Computed values

Crystal & Functional & Remark & Result \\
\hline
Mg2GeO4(110)/Sr2Ta2O7(010) interface & r2SCAN+rVV10 with HSE06 band edges & - & valence-band offset (Mg2GeO4 minus Sr2Ta2O7) -0.469 eV; conduction-band offset (Mg2GeO4 minus Sr2Ta2O7) 0.423 eV \\
ZnTe(100)/ZnAl2Te4(100) interface & r2SCAN+rVV10 with HSE06 band edges & - & valence-band offset (ZnTe minus ZnAl2Te4) 0.267 eV; conduction-band offset (ZnTe minus ZnAl2Te4) 0.105 eV \\
YSF(0001)/hexagonal MoTe2(0001) interface & r2SCAN+rVV10 with HSE06 band edges & - & valence-band offset (YSF minus MoTe2) -1.41 eV; conduction-band offset (YSF minus MoTe2) 0.915 eV \\
Fm-3m SrO(100) on P42/mnm SnO2(100) & r2SCAN+rVV10 with HSE06 band edges & - & valence-band offset (SrO minus SnO2) 2.78 eV; conduction-band offset (SrO minus SnO2) 4.70 eV \\
InP(110)/CaTe(100) interface & r2SCAN+rVV10 with HSE06 band edges & - & valence-band offset (InP minus CaTe) -0.135 eV; conduction-band offset (InP minus CaTe) -0.777 eV \\
ThOTe(001)/AgInO2(01-12) interface & r2SCAN+rVV10 with HSE06 band edges & - & valence-band offset (ThOTe minus AgInO2) 0.692 eV; conduction-band offset (ThOTe minus AgInO2) -0.384 eV \\
P-4m2 InGaP2(100) [zincblende (110)] on I41/amd CaCrO4(101) & r2SCAN+rVV10 with HSE06 band edges & - & valence-band offset (InGaP2 minus CaCrO4) 2.90 eV; conduction-band offset (InGaP2 minus CaCrO4) 1.12 eV \\
I41/amd YVO4(110) on Pmn21 Cu2HgSiS4(110) & r2SCAN+rVV10 with HSE06 band edges & - & valence-band offset (YVO4 minus Cu2HgSiS4) -3.07 eV; conduction-band offset (YVO4 minus Cu2HgSiS4) -0.252 eV \\
I4/mmm Ba2HfS4(001) on Fm-3m YN(100) & r2SCAN+rVV10 with HSE06 band edges & - & valence-band offset (Ba2HfS4 minus YN) -1.10 eV; conduction-band offset (Ba2HfS4 minus YN) -0.541 eV \\
Pnma BaCu2S2(001) on P4mm BaTiO3(210) & r2SCAN+rVV10 with HSE06 band edges & - & valence-band offset (BaCu2S2 minus BaTiO3) 2.43 eV; conduction-band offset (BaCu2S2 minus BaTiO3) 1.18 eV \\
Pm-3m PbTiO3(110) on I-42d CuGaS2(101) & r2SCAN+rVV10 with HSE06 band edges & - & valence-band offset (PbTiO3 minus CuGaS2) -1.43 eV; conduction-band offset (PbTiO3 minus CuGaS2) -0.911 eV \\
triclinic HfZrO4(001) [baddeleyite (001)]/HfO2(001) [Pbca] interface, fit 3 & r2SCAN+rVV10 with HSE06 band edges & - & valence-band offset (HfZrO4 minus HfO2) 0.297 eV; conduction-band offset (HfZrO4 minus HfO2) -0.344 eV \\
R-3m RbNdSe2(0001) on Fm-3m GeTe(111) & r2SCAN+rVV10 with HSE06 band edges & 4f levels left out & valence-band offset (RbNdSe2 minus GeTe) -0.303 eV; conduction-band offset (RbNdSe2 minus GeTe) 1.92 eV \\
SrCO3(001)/Ba2TiSi2O8(110) interface, fit 2 & r2SCAN+rVV10 with HSE06 band edges & - & valence-band offset (SrCO3 minus Ba2TiSi2O8) 0.136 eV; conduction-band offset (SrCO3 minus Ba2TiSi2O8) 0.677 eV \\
La2TiO5(001)/CuGaSe2(110) interface & r2SCAN+rVV10 with HSE06 band edges & - & valence-band offset (La2TiO5 minus CuGaSe2) -2.54 eV; conduction-band offset (La2TiO5 minus CuGaSe2) 1.19 eV \\
BaS(100)/trigonal SiO2(10-11) interface, fit 2 & r2SCAN+rVV10 with HSE06 band edges & - & valence-band offset (BaS minus SiO2) 2.74 eV; conduction-band offset (BaS minus SiO2) -2.05 eV \\
ZrSiO4(100)/NaHoS2(0001) interface & r2SCAN+rVV10 with HSE06 band edges & 4f levels left out & valence-band offset (ZrSiO4 minus NaHoS2) -4.80 eV; conduction-band offset (ZrSiO4 minus NaHoS2) -1.42 eV \\
CuBS2(101)/SrSe(100) interface & r2SCAN+rVV10 with HSE06 band edges & - & valence-band offset (CuBS2 minus SrSe) 0.606 eV; conduction-band offset (CuBS2 minus SrSe) 0.403 eV \\
cubic ZnS(110)/cubic CdSe(110) interface & r2SCAN+rVV10 with HSE06 band edges & - & valence-band offset (ZnS minus CdSe) -0.537 eV; conduction-band offset (ZnS minus CdSe) 1.48 eV \\
rhombohedral BaTiO3(11-20)/cubic HfO2(110) interface, fit 2 & r2SCAN+rVV10 with HSE06 band edges & - & valence-band offset (BaTiO3 minus HfO2) -0.477 eV; conduction-band offset (BaTiO3 minus HfO2) -2.24 eV \\
CeO2(111)/ZnO(0001)A interface & r2SCAN+rVV10 with HSE06 band edges & - & valence-band offset (CeO2 minus ZnO) -0.376 eV; conduction-band offset (CeO2 minus ZnO) 0.579 eV \\
BiScO3(010)/BaSnO3(110) interface & r2SCAN+rVV10 with HSE06 band edges & - & valence-band offset (BiScO3 minus BaSnO3) 0.724 eV; conduction-band offset (BiScO3 minus BaSnO3) 1.73 eV \\
Fm-3m GeTe(110) on F-43m TiNiSn(110) & r2SCAN+rVV10 with HSE06 band edges & - & valence-band offset (GeTe minus TiNiSn) 0.616 eV; conduction-band offset (GeTe minus TiNiSn) 0.303 eV \\
MgMoN2(0001)/SrCaSi(101) interface, fit 2 & r2SCAN+rVV10 with HSE06 band edges & - & valence-band offset (MgMoN2 minus SrCaSi) 0.0193 eV; conduction-band offset (MgMoN2 minus SrCaSi) 0.457 eV \\